First-principles data

germanium (100) surface (2×1) whose dimers each carry one hydrogen atom and one OH group, with all the groups on the same side of the row, Si atom (in Cl3Si; bonded to 3 Cl, and to O of the surface) of the adsorbed product of the step O-H* + SiCl4 → O-SiCl3* + HCl, adsorbed at an areal density of 0.78/nm² / r2SCAN+rVV10 (remark: the product may have lower forms) / minimum bond distance r_min(Si–Cl) 2.02 Å / d_max(Si–Cl) 2.05 Å / Si–O bond length to the surface 1.59 Å / height relative to the topmost heavy atom of the surface before adsorption 0.9 Å
formation of RuH(CH2CHCHCH2)(CH3)(CO)2 from Ru(CH2CHCHCH2)(CO)2 and CH4 by gas-phase oxidative addition / CCSD(T)//ωB97X-D3(BJ) (remark: the same calculation in ωB97M-V missed its lab check on activation energies; its basis overbinds saddles with such heavy atoms, so the barrier is probably too low) / ΔHTS (298 K, singlet, step 1 of 2, vs. separated reactants) 37.1 kJ/mol
P21/c monoclinic phase of ZrO2 with La dopants at 6.25% of cation sites and charge-neutralizing O vacancies at 1.56% of sites, in-plane lattice fixed to the polar phase's (001) plane at 0% biaxial strain, most stable orientation of this phase, one Zr30La2O63 special quasirandom structure / DFT (PBEsol) (remark: not checked against measurements) / energy referenced to the polar Pca21 film -22.1 meV per formula unit
4H-SiC (0001) bearing a single OH on each uppermost Si atom, ordered monolayer of the silanetriol C11H24O3Si (O-H* + R-Si(OH)3 → O-Si(OH)2R* + H2O, R = undec-10-enyl), 4.07 molecules/nm², 1 per cell / rev-vdW-DF2 (remark: this kind of calculation missed its lab check; on the hexagonally stacked one of this polytype's two terraces; such tilts were far too large; the silanes aren't cross-linked) / tilt angle of the tails relative to the surface normal 42 degrees
magnesium monoxide (MgO), pair made of titanium at the magnesium position and nitrogen at the oxygen position (Ti_Mg–N_O), charge +2, spin 1/2, about C2v symmetry, nucleus: O with 6 Mg at 2.05 to 2.11 Å, 3.05 Å from the atom with the most spin, mean of 4 alike / r2SCAN on HSE06 geometries (remark: in a test radical the isotropic part was over 25% off the all-electron value) / ¹⁷O isotropic hyperfine coupling constant -0.50 MHz / axial component of the ¹⁷O hyperfine tensor, (A∥ − A_iso)/2 -1.69 MHz
CO adsorbed on the Ir(211) surface precovered with 5.5 × 10^14 O atoms/cm², A = 1.09 nm² / r2SCAN+rVV10//rev-vdW-DF2 (remark: the same calculation in rev-vdW-DF2 missed its lab check on clean surfaces) / adsorption energy ΔE_ads (exothermic negative) -2.17 eV / E_ads − E_ads(clean surface), positive if weaker 0.54 eV
alpha-quartz GeO2 (P3121), F on O's site next to interstitial H, charge +1, spin 1/2, about C1 symmetry, nucleus: O with 2 Ge at 1.74 to 1.76 Å, 3.24 Å from the atom with the most spin / r2SCAN on HSE06 geometries (remark: this charge is never the stable one) / oxygen-17 quadrupole coupling constant (QCC) -7.25 MHz / Voronoi atomic spin population ρ 0.020 electrons
bare α-Al2O3(0001), etch step SF6(g) → 3 F (each on 1 Al) + SF3 (near the surface, with no covalent bond to it), where the SF3 is held as a cation (SF6 breaking its S-F bond), 1.37 nm² cell / HSE06-D3(BJ)//r2SCAN+rVV10 (remark: not checked against measurements) / E_ads before reaction (negative = bound) -0.42 eV / energy of the product relative to the separated reactants -1.37 eV
zircon-type ZrSiO4, pair made of phosphorus at the silicon position and phosphorus at the silicon position (P_Si–P_Si), most stable geometry for each charge state / hybrid DFT (HSE06) (remark: the pair may not be bound; not checked against measurements) / min eig(Pij), elastic dipole tensor, q = -2, EF − E_VBM = 0 (positive for expansion) 11.3 eV / intermediate principal value of the force dipole tensor (elastic dipole, positive for dilation of the crystal) in the -2 charge state, EF at the valence band top 12.8 eV / largest principal elastic dipole component, q = -2, Fermi level referenced to and set at the VBM (positive sign for lattice dilation) 28.1 eV
fluorinated (110) face of rutile-phase SnO2 carrying 9.3 fluorine atoms per square nanometer, ligand transfer F* + SiHCl(CH3)2 → Cl* + SiHF(CH3)2, which hands Cl to a top Sn atom (originally bonded to 5 O and 1 F), cell area 1.29 nm² / HSE06-D3(BJ)//r2SCAN+rVV10 (remark: not checked against measurements; sensitive to the slab's thickness) / E_ads before reaction (negative = bound) -0.52 eV / ΔE_rxn (separated reactants → separated products) -0.68 eV / reaction energy with products still adsorbed, relative to the separated reactants -1.21 eV / E_des of the gaseous product 0.53 eV
H at an interstitial site in amorphous In-Si-Zn oxide (In:Si:Zn = 3:1:2 at. ratio), 145-atom supercell, sample 5 / HSE06 + transition-state theory with r2SCAN prefactors (remark: a learned potential made the glass; the activation energy is too high, to judge by measurements on In-Ga-Zn oxides) / log10 of the defect diffusivity in cm²/s, charge +1, 100 °C -17.2 / log10 of the defect diffusivity in cm²/s, charge +1, 200 °C -13.9 / log10 of the defect diffusivity in cm²/s, charge +1, 300 °C -11.7 / log10 of the defect diffusivity in cm²/s, charge +1, 400 °C -10.2
gas-phase ion-pair formation e⁻ + CrO2(NEtMe)2 → CrO(NEtMe)2⁺ + O⁻ + e⁻ / PBE0-D3(BJ)//ωB97X-D3(BJ) (remark: not checked against measurements; the double hybrid and the other functionals disagree) / thermodynamic threshold energy at 0 K 10.25 eV